Computed values

Q: What does WC give for TiCu (space group P-6m2) ((0001) biaxial strain, ε = -0.8%)?
A: The near-Fermi-level density of states (DOS, window half-width ≈ 0.2 eV) is 1.033 states/eV per atom and the average Fermi velocity is 3.019 10⁵ m/s.